We ran r2SCAN+rVV10 on a free-standing (110) film of 8 cation layers cut from monoclinic (P21/c) Hf0.5Zr0.5O2 (Hf and Zr in alternate planes, with 3 HF taken up on each face per 38 Å² cell) (remark: not checked against measurements) and found that its surface stress along the cell's 5.27 Å edge (positive if tensile) is 0.67 N/m, its surface stress perpendicular to the cell's 5.27 Å edge (positive if tensile) is -0.03 N/m and its magnitude of the shear surface stress along the cell's 5.27 Å edge is 0.22 N/m.